DFT results

Ti4NbV3Si4 (space group I-42m) by SevenNet-l3i5 (machine-learned potential) => formation enthalpy -0.64 eV per atom
SnGe7Si4 (space group P1), ε_biax = -1.6% in the (001) plane by DFT (r2SCAN) => lowest zone-centre optic mode frequency (negative when imaginary) 67.80 cm-1